Within PBEsol on r2SCAN geometries, an interstitial Al atom in a-SiO₂ with an OH:Si ratio of 1:6 (q = +1 e, averaged over the simulation cells) (remark: not checked against measurements; the glass is a bond-switching model; a lower path may be missing) is found to have an overall barrier to travel 10 Å from the most stable position of 3.60 eV.
Within PBEsol on r2SCAN geometries, an added Co atom in a-HfSiO₄ (q = 0 e, averaged over the simulation cells) (remark: not checked against measurements; a learned potential made the glass; charge or spin leaves the guest in some cells; an electronic state is unsure) is found to have an overall barrier to travel 10 Å from the most stable position of 1.59 eV.
Within PBEsol on r2SCAN geometries, an added Rb atom in a-InGaZnO₄ (q = +1 e, averaged over the simulation cells) (remark: not checked against measurements; a learned potential made the glass; a lower path may be missing) is found to have an overall barrier to travel 10 Å from the most stable position of 3.43 eV.
an extra Li atom in densified amorphous SiO2 (charge 0, mean over cells) was studied in DD-PBE0 on r2SCAN geometries (remark: not checked against measurements; the glass is a bond-switching model; charge or spin leaves the guest in some cells), where its overall barrier to travel 10 Å from the most stable position equals 1.02 eV.
an added Ga atom in a-Al₂O₃ (q = +1 e, averaged over the simulation cells) was studied in DFT (r2SCAN) (remark: not checked against measurements; a learned potential made the glass; a lower path may be missing), where its overall barrier to travel 10 Å from the most stable position equals 3.77 eV.
an added K atom in a-ZrO₂ (q = +1 e, averaged over the simulation cells) was studied in PBEsol on r2SCAN geometries (remark: not checked against measurements; a learned potential made the glass; a lower path may be missing), where its overall barrier to travel 10 Å from the most stable position equals 3.48 eV.
an extra Na atom in amorphous TeO2 (charge +1, mean over cells) was studied in HSE06 on r2SCAN geometries (remark: not checked against measurements; a learned potential made the glass), where its overall barrier to travel 10 Å from the most stable position equals 1.21 eV.
Within DD-PBE0 on r2SCAN geometries, an interstitial Cu atom in low-density a-SiO₂ (q = +1 e, averaged over the simulation cells) (remark: not checked against measurements; the glass is a bond-switching model) is found to have an overall barrier to travel 10 Å from the most stable position of 0.78 eV.
an interstitial Cd in organosilicate glass (SiCOH) with CH₂ making up a quarter of the inter-silicon bridges (q = 0 e, averaged over the simulation cells) was studied in HSE06 on r2SCAN geometries (remark: not checked against measurements; the glass is a bond-switching model; a saddle is unconfirmed), where its overall barrier to travel 10 Å from the most stable position equals 1.20 eV.
an extra Zn atom in amorphous Si3N4 (charge 0, mean over cells) was studied in DD-PBE0 on r2SCAN geometries (remark: not checked against measurements; a learned potential made the glass; the guest binds to a flaw of the glass in some cells; a lower path may be missing), where its overall barrier to travel 10 Å from the most stable position equals 3.55 eV.
Within PBEsol on r2SCAN geometries, an added Au atom in a-As₂Se₃ (q = +1 e, averaged over the simulation cells) (remark: the same calculation in r2SCAN missed its lab check; a learned potential made the glass; the guest binds to a flaw of the glass in some cells) is found to have an overall barrier to travel 10 Å from the most stable position of 0.69 eV.
an added Na atom in a-Ta₂O₅ (q = +1 e, averaged over the simulation cells) was studied in DFT (r2SCAN) (remark: not checked against measurements; a learned potential made the glass), where its overall barrier to travel 10 Å from the most stable position equals 1.52 eV.
Within DFT (r2SCAN), an extra Sn atom in hydrogenated amorphous silicon carbonitride (SiCN:H) with 39% H (charge 0, mean over cells) (remark: not checked against measurements; the glass is a bond-switching model; a lower path may be missing; an electronic state is unsure) is found to have an overall barrier to travel 10 Å from the most stable position of 2.68 eV.
Within DD-PBE0 on r2SCAN geometries, an added Al atom in a-Al₃O₃N (q = +1 e, averaged over the simulation cells) (remark: not checked against measurements; a learned potential made the glass; charge or spin leaves the guest in some cells; an electronic state is unsure; a lower path may be missing) is found to have an overall barrier to travel 10 Å from the most stable position of 3.04 eV.
an added Ru atom in a-Zr₂Al₂O₇ (q = 0 e, averaged over the simulation cells) was studied in r2SCAN+rVV10 on r2SCAN geometries (remark: not checked against measurements; a learned potential made the glass), where its overall barrier to travel 10 Å from the most stable position equals 2.71 eV.
Within PBEsol on r2SCAN geometries, an added Cs atom in a-SiO₂ (q = +1 e, averaged over the simulation cells) (remark: the same calculation in r2SCAN missed its lab check; a learned potential made the glass) is found to have an overall barrier to travel 10 Å from the most stable position of 1.62 eV.